Simulation summary

crystal; symmetry; functional; remark; energy of mixing from MoP2 and MoAs2 in the C2/m structure [meV/atom]
AsMoP; Cm, monoclinic; WC; doubtful: it includes the strain energy of another functional's geometry; 23.64
AsMo2P3; Cm, monoclinic; revPBE; doubtful: it includes the strain energy of another functional's geometry; 32.53